Within DFT (LDA), neutral V_{Ge} (site 3 of 8) in Sn₃Ge₄ (#8) (42-atom cell) is found to have a calculated occupied-unoccupied gap of 0.000 eV.
Pb_{Si} (site 8 of 10) in SnGeSi₁₀ (#25) (1 in 20) was studied in OFR2 (remark: doubtful: it includes the strain energy of another functional's geometry), where its substitution energy E_sub equals 1.1 eV.
The (001) surface of BaAsF (#63) (10.7 Å film) was studied in hybrid DFT (HSE06) (remark: doubtful), where its WF equals 2.8 eV.
Within WC, Li₃TeF (#221) is found to have a K0 of 45 GPa.
Within EAM (force field), Ni₅Pt₃ (#65) is found to have a cell volume per atom of 12 Å³ per atom.
Within DFT (PBEsol), the (10-10) surface of Zn₆TaTi₂ (#191) (18.9 Å film) is found to have a specific surface energy of 1.8 J/m2.
Within DFT (PBEsol), neutral Hᵢ in iron chromite (#63) (42-atom cell) is found to have a max. displacement of host atoms of 0.308 Å.
Within DFT (r2SCAN), N_{O} (next to 1 Cu) in CuBa₂O₃ (#71) (6.67% N) is found to have a lattice parameter a of 3.827 Å, a unit-cell edge length b of 4.134 Å, a cell parameter along the c axis of 12.99 Å, an average distance from the dopant site to its nearest neighbor of 1.888 Å and a lattice volume change on a per-atom basis of 0.651 %.
Within PBEsol+DMFT, neutral Ge_{Al} in AlV₆Ge (#200) (32-atom cell) is found to have a maximum long-time d-shell magnetic moment in the paramagnetic phase of 0.386 μB and an instantaneous d-shell moment (maximum over sites) of 1.914 μB.
Neutral V_{N} in GaBNP (#26) (32-atom cell) was studied in hybrid DFT (HSE06), where its calculated max. energy gap near EF equals 1.063 eV and its calculated occupied-unoccupied gap equals 0.000 eV.
Within AM05, the (11-20) surface of ZnCd₄Se₂Te₃ (#160) (8.8 Å film) is found to have a calculated band gap of 1.6 eV.
A (0001) film of Fe (about 8 Å thick) was studied in MS0, where its density of states N(E) averaged over approximately EF ± 0.2 eV equals 1.243 states/eV per atom, its spin polarization near EF equals -21.86 % and its maximum local spin moment equals 2.527 μB.
Within DFT (PBEsol), Nb₄Ta₄ZrHf₃ (#8) is found to have an E_f of 0.1 eV atom⁻¹.
Within WC, the (100) surface of ZnBeS₂ (#33) (9.3 Å film) (remark: doubtful: it includes the strain energy of another functional's geometry) is found to have a specific surface energy of 0.7 J/m2.
Within DFT (r2SCAN), the (001) surface of PdRa₂O₃ (#71) (6.7 Å film) is found to have a valence band maximum below the vacuum level of 2.1 eV.
The (100) surface of SnAuCu (#139) (8.2 Å film) was studied in DFT (r2SCAN), where its specific surface energy equals 0.9 J/m2.